| formula | case | method | N↑ − N↓ summed over all Cr atoms [electrons] | N↑ − N↓ summed over all Mg atoms [electrons] | N↑ − N↓ summed over all O atoms [electrons] |
|---|---|---|---|---|---|
| rock-salt MgO | Cr incorporated on the Mg sublattice, Q = 0, spin-2 state, approximately tetragonal D$_{4h}$ symmetry | DD-PBE0 on HSE06 geometries | 3.68 | 0.03 | 0.29 |